First-principles data

Calculations on the elementary step *SiOC(CF₃)(CHC(CF₃)(O)) → *hfac + *Si over Rh(100) (hfac: hexafluoroacetylacetonate) with RPBE//rev-vdW-DF2 (remark: not checked against measurements) yield a reaction energy with each species adsorbed separately of -0.13 eV.
Calculations on Ta_Sn-doped Zn₂SnO₄ (P₄₁₂₂) at 12.5% site fraction, 1.5×10²¹ Ta/cm³ (periodic array of neutral dopants, at the undoped r2SCAN lattice, no spin-orbit coupling) with TASK on r2SCAN geometries (remark: not checked against measurements) yield an average energy of the resonant Ta d level in the conduction band (VBM = 0) of 4.84 eV, a lower edge of the Ta d level in the conduction band relative to the VBM of 4.51 eV, a Ta d-level top in the CB (relative to VBM) of 5.24 eV, an electron filling of the tantalum d level resonant with the conduction band of 0.0 % and a proportion of the tantalum d level in the conduction band residing on tantalum of 65 %.
Calculations on an isolated system of one neutral hafnium atom and one neutral mercury atom (lowest electronic state found, relative to the separate atoms) with scalar-relativistic CCSD(T) (remark: not checked against measurements; lacks spin-orbit coupling, which matters here) yield an E_int at R = 1.8 Å of 11.76 eV, an E_int at R = 2 Å of 5.230 eV, an E_int at R = 2.2 Å of 2.106 eV, an E_int at R = 2.4 Å of 0.678 eV, an E_int at R = 2.6 Å of 0.076 eV and an E_int at R = 2.8 Å of -0.137 eV.
Calculations on gaseous VCl3(OSiMe3) (name: trichloro(trimethylsiloxo)vanadium) with ωB97M-V without VV10//ωB97X-D3(BJ) yield a μ of 3.98 D.
With LC-ωPBE, we obtain for a Si dangling bond (backed by two C and one O) near the interface of SiO2 on 3C-SiC(001) (0.8 Å into the 3C-SiC from interface 1, total charge 0, reaction: Si• + H2 → Si-H + H) (remark: one path at one site in one model; may include a change elsewhere in the stack; the reactants have a lower arrangement; the same calculation in HSE06 missed its lab check) a forward barrier height of 0.69 eV.
With RPBE on r2SCAN geometries, we obtain for the point defect Co_Pt in Al₂Pt (Fm3̄m, #225) (remark: not checked against measurements) a solution energy of Co relative to bulk Co and bulk Pt of 1.90 eV.
With DD-PBE0 on HSE06 geometries, we obtain for a Zr_La-V_O pair in A-type La₂O₃ (charge +2, spin 1/2, on the O site with 4 La at a mean 2.39 Å, about C3v symmetry) a total spin population on the La atoms of 0.65 electrons, a total spin population on the O atoms of 0.30 electrons and a total spin population on the Zr atoms of 0.05 electrons.
Calculations on the etch step (*O)SiF3 + HCl(g) → *OH + SiClF3(g) (HCl breaking the last Si-O back bond; once the site has reacted with 2 HF; the site also has a dative bond to *NH2) on amorphous Si2N2O with 1.7 NH2, 3.4 OH and 3.4 NH per nm² (at the Si that starts bonded to F at 1.64, F at 1.64, F at 1.67, N at 1.75 and O at 1.77 Å, whose 1.77 Å bond breaks, 1.18 nm² cell) with HSE06-D3(BJ)//r2SCAN+rVV10 (remark: not checked against measurements; includes a rearrangement after desorption; its edge-sharing tetrahedra may be unusually reactive; one patch of a glass that a learned potential made; one site of one small amorphous model; the by-product is still bonded; the reference surface relaxed to a lower form; the surface is metastable, as it has a lower form) yield an energy required to desorb the volatile reaction product of -0.14 eV.
With DD-PBE0 on HSE06 geometries, we obtain for a F_O-Ga_Hf pair in HfO₄Zr (Pc, #7) (polar orthorhombic phase, Hf and Zr in alternate (001) planes, charge -1, spin 1/2, on the O site with 2 Hf and 1 Zr at a mean 2.11 Å, about C1 symmetry, nucleus: O with 1 Ga at 1.98 Å, 2 Zr at 2.15 to 2.21 Å and 1 Hf at 2.21 Å, 1.98 Å from the atom with the most spin) (remark: this charge is never the stable one) an isotropic ¹⁷O hyperfine constant A_iso of -77.9 MHz, a ¹⁷O dipolar hyperfine coupling T (A∥ = a_iso + 2T) of -7.58 MHz, a ¹⁷O nuclear quadrupole coupling e²Qq/h of 1.34 MHz and a ∫(ρ↑ − ρ↓) dV over the atom's Voronoi cell of 0.057 electrons.
Calculations on the etch step (*Ge)2GeF2 + H2O(g) → (*Ge)GeF2(OH) + *GeH (H2O breaking the Ge-Ge back bond; once the site has reacted with 1 F2) on F-terminated Ge(100)-(2×1) (one F per dimer atom) (1.28 nm² cell) with r2SCAN+rVV10 (remark: this method missed its lab check on barriers) yield an activation energy from the adsorbed state of 1.51 eV, an ETS (relative to separated reactants) of 0.72 eV and an energy barrier for the reverse reaction of 0.65 eV.
With HSE06, we obtain for a F_O-In_Sn pair in rutile O₂Sn (P4₂/mnm, #136) (charge +1, spin 1/2, about Cs symmetry, nucleus: Sn with 5 O at 2.00 to 2.06 Å and 1 F at 2.17 Å, 3.91 Å from the atom with the most spin) a ∫(ρ↑ − ρ↓) dV over the atom's Voronoi cell of 0.000 electrons.
With r2SCAN molecular dynamics, we obtain for the recoil ejection of In from the surface of bare In₀.₅Ga₀.₅As(110) surface (kick 25° from the outward normal at a random open azimuth to the In atom, which has 3 In-As bonds to the surface and lies 0.71 Å below the highest atom, 1.46 nm² cell at 0 K, one trajectory after a recoil of 6.46 eV) a backward pull on the In atom 160.41 fs into the trajectory of 0.75 eV/Å, a backward pull on the In atom 194.37 fs into the trajectory of 0.70 eV/Å, a backward pull on the In atom 231.06 fs into the trajectory of 0.37 eV/Å and a backward pull on the In atom 269.48 fs into the trajectory of 0.12 eV/Å.
Calculations on a single Ag adatom at a close-packed step on the Nb(110) surface with RPBE (remark: the slab's magnetism may be an artefact) yield a step attachment energy at the ascending step edge, relative to the terrace (negative if bound to the step) of -0.238 eV.
With r2SCAN, we obtain for the recoil ejection of F from the surface of amorphous HfO2 with 6.7 OH per nm², then modified (added HF: 0.8 per nm²) (kick along the outward normal to the F atom, which has 1 F-Hf bond to the surface and lies 0.48 Å below the highest atom, 1.19 nm² cell at 0 K) (remark: a learned potential made the glass) a fluorine–hafnium bond length to the surface before the kick of 1.97 Å, an initial Bader charge of the F recoil atom of -0.75 e and a pre-recoil average Bader net charge of the hafnium atoms bonded to it of 2.69 e.
With r2SCAN molecular dynamics, we obtain for one impact of a neutral 50 eV Ar atom on W(110) without adsorbates (incident along the normal, on a line that passes 1.57 Å from W at the top and 1.69 Å from W at the top, slab at 0 K, depths below the host's highest atom, negative above it) (remark: one trajectory, not a mean) a projectile nearest-neighbour distance after 0.8 fs of 4.27 Å, a projectile nearest-neighbour distance after 5 fs of 3.67 Å, a projectile nearest-neighbour distance after 9.2 fs of 3.10 Å, a projectile nearest-neighbour distance after 13.4 fs of 2.56 Å, a projectile nearest-neighbour distance after 17.7 fs of 2.09 Å and a projectile nearest-neighbour distance after 22.4 fs of 1.76 Å.
Calculations on a Li_Zn-Li_Zn pair in zinc-blende SeZn (F4̄3m, #216) (charge 0, Cs symmetry) with r2SCAN yield a ⟨d(Li–Se)⟩ over 2 neighbours for the defect's Li with the shorter nearest Se separation (64-site supercell, one k-point) of 2.374 Å, a mean distance from Li to 3 Se neighbours for the defect's Li with the longer distance to its nearest Se, 64-site cell, one k-point of 2.435 Å and a total magnetic moment (spin contribution) of 0 μB.
With ωB97X-D3(BJ), we obtain for the transition state of the gas-phase ligand exchange PtH(CH3)(cod) + BH3 → PtH2(cod) + BH2CH3 (singlet path; cod: 1,5-cyclooctadiene) an incipient B–C bond distance of 2.31 Å and a MBO of the forming B–C bond of 0.28.
Calculations on an ordered monolayer of the sulfonic acid C12H26O3S (R-SO3H → RSO3* + H*, R = dodecyl, H* on a surface anion) on bare RuO2(110) (3.4 molecules per nm², 2 per cell) with rev-vdW-DF2 (remark: this kind of calculation missed its lab check; r2SCAN+rVV10's magnetism here may be an artefact; without spin, though the layer may be magnetic) yield a ML thickness (top atom of uncoated substrate to top atom of film, leaving out H) of 11.2 Å.
With TASK, we obtain for an O vacancy with 2 N in place of 2 O beside it near the interface of Al2O3 on Si(001) (0.2 Å into the amorphous Al2O3 from interface 1, the upper (001) face of Si against Al2O3) (remark: one site in one model; shallow levels aren't counted; includes a wider rearrangement of the stack; its rebonding leaves an atom further out short of a bond) a charge state of lowest formation energy with EF at the silicon valence band edge of 1 e and a thermodynamically stable charge state for EF at the Si CBM of -2 e.
With r2SCAN+rVV10, we obtain for a single palladium adatom at an A-type step, with its square microfacet, on Ru(0001) (remark: this method missed its lab check on barriers; the program warned about an electronic state; the slab's magnetism may be an artefact) an activation energy for step descent via the exchange mechanism, starting at the upper edge of 0.931 eV and an excess energy of the exchange-descent transition state over the terrace-diffusion transition state of 0.721 eV.
With optB88-vdW//rev-vdW-DF2, we obtain for the reaction Br2* → 2 Br* on Al-terminated γ-TiAl(110) (remark: the same calculation in rev-vdW-DF2 missed its lab check; no saddle, as the path falls straight to the products; a reactant or product has no intact minimum) an apparent activation energy along the proposed path, relative to the reactant in the gas phase of -1.66 eV.
With LAK on r2SCAN geometries, we obtain for an O atom (bonded to 3 In and 1 Zn; 3.94 Å from the defect) at interstitial H (charge +1; as a hydroxyl; nearest metals Zn at 2.4 Å, In at 2.5 Å, Zn at 2.7 Å, In at 2.8 Å and Ga at 2.8 Å) in amorphous 3:1:2 indium-gallium-zinc oxide (remark: such values missed their lab check; a learned potential made the glass) a ¹⁷O quadrupolar coupling constant C_Q of -2.58 MHz.
Calculations on a shorted capacitor of polar (Pca21) Hf0.5Zr0.5O2 (001) between Mo(110) electrodes (8 cation planes thick, ordered alloy, bcc Mo strained to fit the film, single domain, polarization counted from cubic fluorite, with Si in place of all the outermost cations at its top interface, polarized toward the top interface) with RPBE on r2SCAN+rVV10 geometries (remark: not checked against measurements; an interface reacted) yield a normal component of the electric field within the film (negative if directed against the polarisation) of -2.8 MV/cm.
With PBEsol, we obtain for randomly placed Ni atoms on Cu sites in Al₂Cu (I4/mcm, #140) (6.2 per 100 lattice sites, or 19% of the Cu sites) a density of 4.52 g cm⁻³ and a volume dilatation referred to a perfect lattice of as many sites (uncertain by no less than 0.5 percentage points) of -1.3 %.
With LC-ωPBE-D3(BJ)/SMD//B3LYP-D4, we obtain for H₃PO₄-assisted hydrolysis of the Si–N bond in the silicon nitride cluster model Si(NH₂)₃-NHSi(OH)₃ in aqueous solution (3 further explicit waters, etchant at 1 mol/L, an alternative to the lowest path found, associative path) (remark: this method missed its lab check; ωB97M-V's Si-N barriers are far below those from measured etch rates) a largest free energy barrier at 25 °C measured from the reactants or any preceding minimum of 99.3 kJ/mol.
With LAK on r2SCAN geometries, we obtain for MgZnO₂ (Pmc21) with H replacing 3.12% of the O atoms, i.e. 1.3×10²¹ H atoms per cm³ (ordered alloy, periodic array of neutral dopants, site beside 2 Mg and 2 Zn, at the undoped r2SCAN lattice, site symmetry m, no spin-orbit coupling) (remark: not checked against measurements) a calculated energy gap of the pure host crystal of 2.852 eV.
With PBEsol, we obtain for 16-formula-unit rock-salt MgO supercell with 2 Ga_Mg and 2 Li_Mg (lowest arrangement found, stress-free, space group P4/mmm, pseudocubic axes a ≤ b ≤ c, single domain at 0 K and fixed strain) (remark: not checked against measurements; r2SCAN+rVV10 misses the rise in permittivity seen in real (Be,Mg)O films) an a-axis large-signal dielectric constant κ for a ±1 MV/cm field swing of 14.3, a dielectric polarisation induced along a by a 1 MV cm⁻¹ field of 1.18 μC cm⁻² and a stored energy density at 1 MV/cm along a of 0.59 J/cm³.
With HISS, we obtain for F on O's site in amorphous In-Ga-Zn oxide (In:Ga:Zn = 10:1:1) (at an O site originally bonded to Zn at 2.03 Å, In at 2.13 Å, In at 2.16 Å, In at 2.37 Å) (remark: a learned potential made the glass; not checked against measurements; one site in one model; includes a lasting rearrangement of the glass) a Fermi level, counted upwards from the conduction band minimum, at which the ion takes two electrons and parts into a neutral O vacancy and a distant ion (charge +1) of 0.31 eV.
With r2SCAN, we obtain for a Zn atom (bonded to 3 O; 3.44 Å from the defect) at an O vacancy with one H 2.5 Å away (charge -1; as H on metal; the missing O was bonded to 2 Ga and 1 Zn; the metals nearest to the vacant site are Ga at 1.4 Å, Zn at 1.6 Å, Ga at 2.9 Å, Ga at 3.4 Å and Zn at 3.4 Å) in amorphous 2:3:1 indium-gallium-zinc oxide (remark: such values missed their lab check; a learned potential made the glass; metals trap two of the electrons, and in HSE06 such forms are almost never as stable as charge +1) a QCC C_Q for Zn-67 of 58.3 MHz and an electric-field-gradient (EFG) asymmetry η of 0.42.
Calculations on an O atom (bonded to C, and to C of the surface) of intact adsorbed acetic acid on unpassivated diamond (100) 2×1 with symmetric dimers (coverage 0.99 per nm²) with HSE06 ΔSCF on r2SCAN+rVV10 geometries (remark: a lower magnetic state wasn't used; at best metastable, as a reacted form is lower) yield an O 1s binding energy (referenced to the vacuum level of the adsorbate-free surface, calibrated to one measured line) of 537.22 eV.
Calculations on a Ga atom (bonded to 5 O; 3.29 Å from the defect) at an O vacancy holding one H (charge -1; as H on metal; the missing O was bonded to 2 Ga and 1 Zn; nearest metals Ga at 1.7 Å, Zn at 2.0 Å, Ga at 2.5 Å, Zn at 3.0 Å and Ga at 3.1 Å) in amorphous Ga-Zn-O with Ga:Zn = 2:1 with LAK on r2SCAN geometries (remark: such values missed their lab check; a learned potential made the glass; metals trap two of the electrons) yield a gallium-71 quadrupolar coupling C_Q of 10.6 MHz.
With HISS, we obtain for the point defect Co_In in cubic In₂O₃ (on the In site with 6 O neighbours at a mean 2.18 Å, net spin 1 μB at charge +1 and 2 μB at charge 0, in a metastable form at charge 0) (remark: a lower electronic state was found; from an extrapolated curve; such barriers missed their lab check, and real ones can be far lower) a classical barrier for electron capture at charge state +1 (configuration-coordinate diagram) of 0.35 eV.